Simulation summary

| crystal | symmetry | case | theory | remark | result |
|---|---|---|---|---|---|
| AgHg2AlTe4 | I-4 | (102) surface | r²SCAN | - | surface energy γ 0.24 J/m² |
| Ta₇LuO₁₉ (0001) | P6̄c2, No. 188 | - | r²SCAN | - | surface energy γ 1.56 J/m² |
| GaFeMn₁₄ (001) | Cmmm, No. 65 | - | r²SCAN | - | surface energy γ 1.61 J/m² |
| Bi₂SeS₂ | Pnma, No. 62 | - | r²SCAN with independent particles and HSE06's gap, where absorption reaches 1 per μm | by direct transitions alone, 0.20 eV above the indirect gap | photon energy at which the absorption coefficient reaches 1 μm⁻¹ 2.09 eV |
| Sn₄As₃ | R3m, No. 160 | - | r²SCAN+rVV10 | - | net magnetization 0.00 μ_B/atom |
| Ta₃Ti | Immm, No. 71 | - | r²SCAN | the magnetic order is undecided | net magnetization 0.00 μ_B/atom |
| α-GeSe | Pnma, No. 62 | temperature: 600, bands: hse06, carriers: holes, doping: 19 | AMSET without the carriers' screening of phonons (r²SCAN's bands fitted to HSE06's, with spin-orbit coupling) | - | hole mobility at 600 K (AMSET) 58 cm2/V·s; hole drift mobility along the second-best axis at T = 600 K from AMSET 74 cm2/V·s; ratio of POP to total scattering rate for holes in the pristine crystal at T = 600 K 93 %; inverse hole lifetime due to polar phonons in the impurity-free crystal at 600 K 72.1 per ps; μp from AMSET at 600 K and 10¹⁹ holes/cm³ 50 cm2/V·s; p-type conductivity at p = 10¹⁹ cm⁻³ and 600 K (AMSET) 81 S/cm |
| SnCdLi₂S₄ | Pmn2₁, No. 31 | - | AMSET without the carriers' screening of phonons (r²SCAN's bands fitted to HSE06's, with spin-orbit coupling) | - | hole mobility at 300 K (AMSET) 8 cm2/V·s; AMSET thermopower at 300 K for 10¹⁹ cm⁻³ hole doping 371 μV K⁻¹; hole drift mobility along the second-best axis at T = 300 K from AMSET 7 cm2/V·s; inverse hole lifetime due to polar phonons in the impurity-free crystal at 300 K 127.0 per ps; ratio of POP to total scattering rate for holes in the pristine crystal at T = 300 K 88 %; p-type conductivity at p = 10¹⁹ cm⁻³ and 300 K (AMSET) 9 S/cm |
| HfMgO₃ | R3c, No. 161 | - | r²SCAN | - | computed energy band gap 5.91 eV |
| Cu₂B₂SeS₃ | C2, No. 5 | - | r²SCAN | - | bulk elastic modulus 116 GPa |
| KBaCu2Te4 | I4mm | (001) surface | r²SCAN+rVV10 | - | surface energy γ 0.45 J/m² |
| Li₂SiS₃ | Cmc2₁, No. 36 | - | r²SCAN+rVV10 | - | net magnetization 0.00 μ_B/atom |
| Ca₅Ge₃O₁₁ | P1̄, No. 2 | - | r²SCAN | - | net magnetization 0.00 μ_B/atom |
| MgSc₂Ge₂ | P4/mbm, No. 127 | - | r²SCAN | - | bulk elastic modulus 86 GPa |
| WVTa | P4/nmm, No. 129 | - | r²SCAN | - | net magnetization 0.00 μ_B/atom |
| Cu₅O₁₀As₂ | P1̄, No. 2 | - | Boltzmann equation in r²SCAN+U | without scattering by spins | ratio of κph along the most conductive direction to that along the least conductive (300 K, Boltzmann equation, r²SCAN+U) 2.70; smallest principal value of the r2SCAN+U lattice thermal conductivity tensor at 300 K 1.53 W/(m·K); r2SCAN+U BTE lattice thermal conductivity κ_lat at 300 K, averaged over x, y and z 2.77 W/(m·K) |
| Sn₂InPd | Cmce, No. 64 | - | r²SCAN+rVV10 | - | computed energy band gap 0.00 eV |
| Pd₃Hf₂P₃ | Pnma, No. 62 | - | r²SCAN | - | bulk elastic modulus 143 GPa |
| Zr₂Fe₂Ca₃SiO₁₂ | I4₁/acd, No. 142 | - | r²SCAN+U | - | highest magnetic moment on any atom 3.78 Bohr magnetons; magnetic polarization J 0.00 T; energy of the lowest non-ferromagnetic order relative to the ferromagnetic state -14 meV per magnetic atom |
| MnFeCo6 | Amm2 | - | r²SCAN, from the optical spectrum | - | conduction-electron plasma energy 6.65 eV |
| CdAg₂GeTe₂S₂ | C2, No. 5 | - | r²SCAN, from the elastic constants | - | vL (polycrystal) 3.49 km/s; vt (polycrystal) 1.65 km/s; ΘD (elastic) 182 K |
| KAlTe2 | I4/mcm | - | HSE06, on the structure from r²SCAN+rVV10 | - | high-frequency dielectric constant (HSE06) 5.70 |
| FeMn₃ (013) | Pmmm, No. 47 | - | r²SCAN+rVV10 | - | vacuum work function 4.21 eV |
| Ni₅ZrB₂ | Immm, No. 71 | - | r²SCAN with the coupling to phonons | - | Sommerfeld coefficient γ (r2SCAN, SOC-corrected where applicable) 8.42 mJ/(mol K²) |
| InBiTe₂ | R3̄m, No. 166 | temperature: 300 | Boltzmann equation in r²SCAN | without scattering by electrons | average κL at 300 K (BTE, r2SCAN) 0.96 W/(m·K); minimum over directions of the lattice thermal conductivity κl at 300 K from r2SCAN Boltzmann transport 0.80 W/(m·K); κL,max/κL,min at 300 K (r2SCAN, BTE) 1.30 |
| orthorhombic W₃Y₂O₁₂ | - | - | r²SCAN with the gap of HSE06, with independent particles | - | film extinction coefficient at 193 nm 0.17; optical constant n of the film at a wavelength of 193 nm 2.51 |
| CuAl2-type Sn₂Fe | - | - | r²SCAN, for the best-conducting or the mean polarisation | above a zero of ε1 at 0.34 eV that is too damped to count | energy of the lowest-lying plasmon mode for the most conducting or the mean polarization 15.12 eV |
| Na₂SbAs₄P | I4̄, No. 82 | - | r²SCAN+rVV10 | - | D_calc 3.96 g/cm^3; atomization energy per atom 2.74 eV atom⁻¹ |
| TiNi4P2 | P42/mnm | - | r²SCAN | - | D_calc 7.09 g/cm^3; energy relative to the most stable decomposition products 15 meV atom⁻¹; atomization energy per atom 5.02 eV atom⁻¹; electronic density of states at the Fermi level N(EF) 0.73 per eV per atom |
| Rh₃CaC | Pm3̄m, No. 221 | - | r²SCAN | the magnetic order is undecided | highest magnetic moment on any atom 0.14 Bohr magnetons; magnetic polarization J 0.07 T; modulus of the electron spin polarization P(EF) 3 %; energy of the lowest non-ferromagnetic order relative to the ferromagnetic state 0.0 meV per magnetic atom |
| Zn₃NiY₃Ge₂ | P6̄2m, No. 189 | - | linear response in r²SCAN | - | EPC constant λ (r2SCAN, SOC-corrected where applicable) 0.36 |
| Ta5W11 | Pm | wavelength: 633, thickness: 10 | PBEsol | - | smallest principal plasma frequency ħω_p 6.68 eV; ratio of the second-largest to the largest principal plasma energy 0.99; power reflection coefficient at 633 nm 60 %; Q_LSP (−ε′/ε″) at 633 nm 0.12; L* 80; color coordinate a* 1 |